Q: What does r2SCAN+rVV10 give for CoHf6N4 (Cmcm, #63)?
A: The bulk modulus B is 226 GPa.

Task: estimate the r2SCAN result for BaZn2Sn2 (P4/nmm, #129).
Answer: bulk modulus B 50 GPa